Computed values

| formula | system | theory | remark | ¹⁷O quadrupolar coupling constant C_Q [MHz] |
|---|---|---|---|---|
| amorphous InGaZnO4 quenched at 270 K/ps | O atom (bonded to 1 Ga and 3 Zn; 2.50 Å from the defect) at interstitial H (charge +1; as a hydroxyl; nearest metals Ga at 2.5 Å, Ga at 2.6 Å, Ga at 2.7 Å, In at 2.8 Å and Zn at 2.8 Å) | HSE06 on r²SCAN geometries | such values missed their lab check; a learned potential made the glass | 5.21 |